DFT results

crystal; space group; system; method; remark; E_b(solute–vacancy), with E_b > 0 for attraction [eV]
tetragonal Ti2CN; No. 141; vacancy-mediated migration of chromium, atomically ordered alloy, impurity substituting for titanium and paired with a vacant titanium site; optB86b-vdW on r2SCAN geometries; not checked against measurements; 0.16
cubic ScAl; No. 221; vacancy-mediated migration of antimony, substitutional on the Sc site, paired with V_Sc; DFT (r2SCAN); "not checked against measurements; may not be converged with the cell's size; the host rearranges differently round the pair and the lone vacancy; in the lowest pair an atom of Al has filled the Sc vacancy and left its own site empty"; 0.96
hexagonal tantalum mononitride (TaN); No. 189; vacancy-mediated migration of tin, substitutional on the Ta site, paired with V_Ta; RPBE on r2SCAN geometries; "not checked against measurements; may not be converged with the cell's size"; -0.11
TaC; Fm-3m; Ca migration by the vacancy mechanism, on Ta's site, paired with a vacancy of Ta; DFT (r2SCAN); not checked against measurements; -0.11